When interstitial H near the interface of nitrided SiO2 on 4H-SiC(11-20) (2.3 Å into the amorphous SiO2 from interface 1, bonded to 1 N at charge +1, bonded to 1 Si at charge -1) is calculated with HISS (remark: one site in one model; its depth differs with its charge; the same calculation in HSE06 missed its lab check), the transition level above valence band of 4H-SiC (+1/-1) is 3.14 eV. We ran a mean-field microkinetic model on rev-vdW-DF2 (worse than guessing on published processes) on Ir thermal ALD (Ir(EtCp)(CHD)/purge/O₃/purge) on Ir(211) (doses: 10 Pa for 2 s then 100 Pa for 10 s, with 5 s purges, chd: 1,3-cyclohexadiene) (remark: this model missed its lab check; every site acts as a step edge in the model; the precursor already loosens a ligand as it lands; the model has no sink for the precursor's carbon, so any that stays limits growth; crowding rests on a rough rule; saturation is unsure, as dense layers rebuild the surface; etching; that may be false, as this functional puts deposition too far uphill; the outcome rests on a by-product's vapour pressure, which is very unsure; etching may be this functional's error) and found that its net Ir growth per cycle (400 °C) is -6.6 atoms/nm². We ran rev-vdW-DF2 on the reaction ZrHCpCl2* + H* → ZrCpCl2* + H2* on Al-terminated D023-ZrAl3(110) and found that its Zr-H distance in the transition state (breaking bond) is 2.87 Å, its H-H distance in the transition state (forming bond) is 0.98 Å, its magnitude of the transition state's imaginary frequency (rigid slab) is 745 cm-1, its net Bader charge on the adsorbate in the transition state is -1.01 e and its zero-point correction to the forward barrier is -0.09 eV. We ran optB88-vdW//rev-vdW-DF2 on the reaction NiCp2(g) → Ni(s) + 5 C2H2(g) (remark: this method missed its lab check, putting depositions too far uphill) and found that its electronic reaction energy is 9.28 eV, its reaction free energy with each gas at 1 bar (200 °C) is 5.66 eV, its reaction free energy with each gas at 1 bar (300 °C) is 4.99 eV and its reaction free energy with each gas at 1 bar (400 °C) is 4.31 eV. When gaseous SrCp2 (name: bis(cyclopentadienyl)strontium) is calculated with binary-encounter-Bethe (BEB) theory on G0W0 levels//ωB97X-D3(BJ) (remark: not checked against measurements), the electron-impact ionization rate coefficient (Maxwellian electrons, kT = 2 eV) is 1.7e-15 m³/s, the electron-impact ionization rate coefficient (Maxwellian electrons, kT = 3 eV) is 1e-14 m³/s, the electron-impact ionization rate coefficient (Maxwellian electrons, kT = 5 eV) is 5.2e-14 m³/s and the electron-impact ionization rate coefficient (Maxwellian electrons, kT = 10 eV) is 2.3e-13 m³/s. When a F–Y defect pair (F_O–Y_Hf) in ferroelectric orthorhombic HfO₂ (charge +1, spin 1/2, on the O site with 3 Hf at a mean 2.10 Å, about C1 symmetry, nucleus: O with 2 Hf at 2.12 to 2.17 Å, 1 Y at 2.36 Å and 1 O at 2.39 Å, with the most spin) is calculated with HSE06 (remark: the electron may be partly the host's own), the principal ¹⁷O hyperfine value (smallest in size) is 53.9 MHz, the principal ¹⁷O hyperfine value (middle in size) is 55.2 MHz, the principal ¹⁷O hyperfine value (largest in size) is -260 MHz and the core-polarization part of the isotropic ¹⁷O hyperfine coupling is 89.6 MHz. When N₂ on an unpassivated rutile TiO₂(110) surface (coverage 0.87 × 10¹⁴ cm⁻², molecular state) is calculated with HSE06-D3//r2SCAN+rVV10 (remark: depends on the slab's thickness), the adsorption energy (negative if bound) is -0.38 eV. We ran PBEsol ΔSCF on r2SCAN geometries on a Pt atom (bonded to 1 O at 2.02 Å and 9 Pt at 2.62 to 3.04 Å; bonded to the added O; 2.3 Å into the electrode from the electrode's outer plane) at interstitial O (2.9 Å into the electrode from the electrode's outer plane) in a stack of amorphous HfO2 between Pt(111) electrodes (remark: atoms' shifts narrowly missed their lab check; one small model of the interface; the stack has a lower, rebuilt form; includes a wider rearrangement of the stack) and found that its core-level Pt 4f binding-energy shift (relative to the same atom without the defect) is 0.45 eV, its initial-state part of the Pt 4f shift (relative to the same atom without the defect) is 0.33 eV and its final-state (screening) part of the Pt 4f shift (relative to the same atom without the defect) is 0.12 eV. When Ag on an Al site at the Σ5 (310)[001] symmetric tilt grain boundary of θ-phase CuAl₂ (on the most open Al site of the GB, 1 solute/0.91 nm²) is calculated with r²SCAN (remark: not checked against measurements), the segregation energy from a substitutional site in bulk CuAl2 (negative if bound) is -0.49 eV. We ran HSE06 on a substitutional Tc impurity at the Al site in AlN (charge +1, spin 1/2, about Cs symmetry, nucleus: Al with 4 N at 1.87 to 1.91 Å, 3.16 Å from the atom with the most spin, mean of 2 alike) (remark: the isotropic part lacks core polarization) and found that its principal ²⁷Al hyperfine value (smallest in size) is 13.6 MHz, its principal ²⁷Al hyperfine value (middle in size) is 14.0 MHz and its principal ²⁷Al hyperfine value (largest in size) is 19.0 MHz. When a Cl atom (in Cl5Si2; bonded to Si; accepting an H bond from O) of the adsorbed product of the step O-H* + Si2Cl6 → O-Si(SiCl3)Cl2* + HCl (SiCl3 = trichlorosilyl) on hydroxylated (111) surface of bixbyite-type In₂O₃ with a bridging OH coverage of 3.4 nm⁻² (surface concentration Γ = 0.56 nm⁻²) is calculated with PBEsol ΔSCF on r2SCAN+rVV10 geometries (remark: its lab check passed, but had no case like this; the product may have lower forms), the core-level Cl 2p3/2 binding energy (from the vacuum level of the adsorbate-free surface, calibrated to one measured line) is 202.68 eV. When a single Bi atom adsorbed on Mo(211) is calculated with transition-state theory on r2SCAN+rVV10 (remark: this method missed its lab check on barriers; the slab's magnetism may be an artefact), the rate per path of hopping in the second easiest direction (25 °C) is 3.7e-13 s⁻¹, the rate per path of hopping in the second easiest direction (100 °C) is 3.2e-08 s⁻¹, the rate per path of hopping in the second easiest direction (250 °C) is 0.013 s⁻¹ and the rate per path of hopping in the second easiest direction (400 °C) is 18 s⁻¹. When Ti on Mg's site next to a vacancy of Mg in MgO [Fm-3m] (charge -1, spin 1/2, about Cs symmetry, nucleus: O with 5 Mg at 2.10 to 2.13 Å and 1 Ti at 2.17 Å, 2.17 Å from the atom with the most spin) is calculated with HSE06, the isotropic ¹⁷O hyperfine coupling a is 1.05 MHz, the axial ¹⁷O hyperfine coupling b (A∥ = a + 2b) is -2.32 MHz, the quadrupole coupling eQVzz/h of ¹⁷O is -0.75 MHz, the field-gradient asymmetry η is 0.05, the net spin on the atom (in its Voronoi cell) is 0.017 electrons and the net p spin on the atom (in its PAW sphere) is 0.004 electrons. We ran HSE06-D3(BJ)//r2SCAN+rVV10 on the reaction Y* + GaCl3(g) → [1 Ga in Y's place]* + YCl3(g) at a top Y atom (originally bonded to 5 O) on clean bixbyite Y₂O₃(111) (periodic surface cell, 1.94 nm² in area) (remark: not checked against measurements) and found that its reaction energy of the conversion is 1.84 eV. We ran r2SCAN+rVV10 on a gain peak (mostly the antisymmetric C-H stretch of CH3 bonded to Si) in the infrared difference spectrum (after less before, reacting groups only, field normal to the surface, 20 cm-1 line width) of the step SiMe3(NMe2) → SiMe3* + NMe2* on bare GaAs(110) (1.4 nm² cell) (remark: not checked against measurements; the product may have lower forms) and found that its infrared intensity gained (per cell, as that of one line of the same height) is 10 km/mol. We ran HSE06//r2SCAN+rVV10 on the removal of one surface atom as SiCl2(g) on Si(111) with each top Si singly capped by OH, 2.6 OH per nm² of which are replaced by Cl (periodic surface cell, 1.15 nm² in area) (remark: not checked against measurements; an upper bound) and found that its removal energy (at the easiest site found, with any ligands taken from the surface) is 5.20 eV.